r2SCAN+rVV10 gives KCdSb (potassium cadmium antimonide) (P4/nmm, No. 129) a ΔHf of -0.5 eV per atom.
r2SCAN+U predicts that Li2ThCl6 (P-31m) has a ΔHf of -2.3 eV per atom.